Computed values

Formula	Space group	Theory	Volume per atom [A^3/atom]
CsScTe3O8	P-1	r2SCAN	18.2
NdGdZn₂As₂O₂	P4mm	r2SCAN	18.0
W₂RhIr	Pmm2	r2SCAN	14.8
Cr(Se2O5)(HSeO3)	Pnma	r²SCAN+U	14.6
Y₄ZrIr₅	P4/mmm	r2SCAN	19.5
Ti₅Co₂ZnIn₂	P4/mbm	r2SCAN	16.2
YZrFe₄Si₄	P4/mmm	r2SCAN	14.9
LiZrPtTl	F4̄3m	r2SCAN	17.6
ordered RuSe₀.₅S₁.₅	P2₁	r2SCAN	15.6
Rb2Gd2Te3S	P3m1	r²SCAN+rVV10	34.6
Ce₂Y₂CI₅	C2/m	r²SCAN+rVV10	32.3
BaTi₆O₁₁	Cmc2₁	r²SCAN+U	11.8